r2SCAN run on TiZr4Sc2 in R3m finished: average Bader charge of Sc = 0.97 e, average Bader charge of Zr = -0.50 e, average Bader charge of Ti = 0.23 e
r2SCAN run on USc3Li4S8 in R-3m finished: average Bader charge of Li = 0.91 e, average Bader charge of Sc = 1.85 e, average Bader charge of U = 1.98 e, average Bader charge of S = -1.39 e
r2SCAN run on Hf4N3 in I4/mmm finished: average Bader charge of Hf = 1.52 e, average Bader charge of N = -2.03 e
r2SCAN run on PtCoFeTa in Pmmm (remark: metallic, and in good metals electrons carry most of the heat) finished: B/G = 1.83, v_l = 5.24 km s⁻¹, transverse sound velocity = 2.94 km s⁻¹, mean sound velocity v_m = 3.27 km s⁻¹, θ_D = 410 K, lower limit of lattice thermal conductivity = 1.1 W/(m·K)
r²SCAN+rVV10 run on HgLiI3 in Cmc21 finished: m*_h,b = 1.7 mₑ, hole effective mass along the a axis = 2.0 mₑ, hole effective mass along [001] = 2.6 mₑ
r²SCAN+rVV10 run on Ag2BaSiTe3Se in P1 finished: 11 component of the elastic stiffness tensor in Voigt notation = 49.7 GPa, 12 component of the elastic stiffness tensor in Voigt notation = 29.1 GPa, 13 component of the elastic stiffness tensor in Voigt notation = 23.6 GPa, 22 component of the elastic stiffness tensor in Voigt notation = 43.9 GPa, 23 component of the elastic stiffness tensor in Voigt notation = 25.9 GPa, 33 component of the elastic stiffness tensor in Voigt notation = 66.6 GPa
r2SCAN run on In2AgBa in Cmcm finished: L* value = 78, CIELAB a* = -2, yellowness (b*) = -1, CIELAB chroma = 2
r2SCAN run on pyrochlore Nb2Hg2O7 finished: VB1–VB2 splitting = 0.00 eV